First-principles data

Within r²SCAN+U, Cs2NiO3 (P-1) is found to have a net magnetization of 0.00 T and an energy advantage of parallel spin alignment over the best alternative arrangement of -2 meV per magnetic atom.